harmonic transition-state theory on rev-vdW-DF2 gives Mo(OH)Cl4* + H* → MoCl4* + H2O* on Mo(110) (remark: this method missed its lab check on barriers; only an estimate, as no saddle converged) a log10 of the forward rate constant in s⁻¹ (200 °C, per site at unit coverages) of 5.5, a log10 of the forward rate constant in s⁻¹ (300 °C, per site at unit coverages) of 7.0, a log10 of the forward rate constant in s⁻¹ (400 °C, per site at unit coverages) of 8.2 and a log10 of the backward rate constant in s⁻¹ (300 °C, per site at unit coverages) of 9.8. harmonic transition-state theory on r2SCAN+rVV10//rev-vdW-DF2 gives scission of surface-bound CHC into surface-bound CH and a carbon adatom on the N/Ti termination of TiN(100) (remark: the same calculation in rev-vdW-DF2 missed its lab check on barriers) a log10 of the forward rate constant in s⁻¹ (200 °C) of -10.4, a log10 of the forward rate constant in s⁻¹ (300 °C) of -6.6, a log10 of the forward rate constant in s⁻¹ (400 °C) of -4.0 and a log10 of the backward rate constant in s⁻¹ (300 °C, per site at unit coverages) of 8.3. harmonic transition-state theory on r2SCAN+rVV10//rev-vdW-DF2 gives the reaction H2O* + O* → 2 OH* on Ir(111) (remark: the same calculation in rev-vdW-DF2 missed its lab check on barriers) a log10 of the forward rate constant in s⁻¹ (200 °C, per site at unit coverages) of 7.0, a log10 of the forward rate constant in s⁻¹ (300 °C, per site at unit coverages) of 7.9 and a log10 of the forward rate constant in s⁻¹ (400 °C, per site at unit coverages) of 8.5. harmonic transition-state theory on r2SCAN+rVV10//rev-vdW-DF2 predicts that the reaction Ru(C2H5)Cp(CO)2* + H* → Ru(C2H5)(CO)2* + CpH* on Ru(10-15) (remark: the same calculation in rev-vdW-DF2 missed its lab check on barriers; only an estimate, as no saddle converged) has a log10 of the forward rate constant in s⁻¹ (200 °C, per site at unit coverages) of -5.1, a log10 of the forward rate constant in s⁻¹ (300 °C, per site at unit coverages) of -1.8, a log10 of the forward rate constant in s⁻¹ (400 °C, per site at unit coverages) of 0.6 and a log10 of the backward rate constant in s⁻¹ (300 °C, per site at unit coverages) of -15.6. harmonic transition-state theory on RPBE//rev-vdW-DF2 predicts that the dissociation of adsorbed CH2C(O)O into adsorbed CHC(O)O and H on Rh(111) has a log10 of the forward rate constant in s⁻¹ (200 °C) of 8.0, a log10 of the forward rate constant in s⁻¹ (300 °C) of 9.0, a log10 of the forward rate constant in s⁻¹ (400 °C) of 9.7 and a log10 of the backward rate constant in s⁻¹ (300 °C, per site at unit coverages) of 8.2. harmonic transition-state theory on r2SCAN+rVV10//rev-vdW-DF2 gives the reaction Al(CH3CH(CH2)CH3)Cl2* → AlCl2* + CH3CH(CH2)CH3* on Al/Rh-terminated RhAl(110) (remark: the same calculation in rev-vdW-DF2 missed its lab check on barriers; an earlier saddle may be higher) a log10 of the forward rate constant in s⁻¹ (200 °C) of 9.4, a log10 of the forward rate constant in s⁻¹ (300 °C) of 9.9, a log10 of the forward rate constant in s⁻¹ (400 °C) of 10.3, a log10 of the backward rate constant in s⁻¹ (300 °C, per site at unit coverages) of 10.4 and a log10 of the reaction probability per collision from the gas (300 °C) of 0.0. harmonic transition-state theory on r2SCAN+rVV10//rev-vdW-DF2 predicts that the reaction Mo(N(CH3)2)2(NH2)* → Mo(HN(CH3)2)(N(CH3)2)(NH)* on Mo/N-terminated β-Mo2N(001) (remark: the same calculation in rev-vdW-DF2 missed its lab check on barriers) has a log10 of the forward rate constant in s⁻¹ (200 °C) of 1.9, a log10 of the forward rate constant in s⁻¹ (300 °C) of 3.8, a log10 of the forward rate constant in s⁻¹ (400 °C) of 5.1 and a log10 of the backward rate constant in s⁻¹ (300 °C) of 5.8. harmonic transition-state theory on RPBE//rev-vdW-DF2 predicts that TiF* decomposition to Ti* and F* over the silicon-terminated (021) facet of C49 TiSi2 (indexed with a < c < b) has a log10 of the forward rate constant in s⁻¹ (200 °C) of 1.2, a log10 of the forward rate constant in s⁻¹ (300 °C) of 3.1, a log10 of the forward rate constant in s⁻¹ (400 °C) of 4.5 and a log10 of the backward rate constant in s⁻¹ (300 °C, per site at unit coverages) of 13.0.